Mg5CdS6 (C2/m), (010) surface, 5.5 Å film / hybrid DFT (HSE06) / calculated band gap: 1.20 eV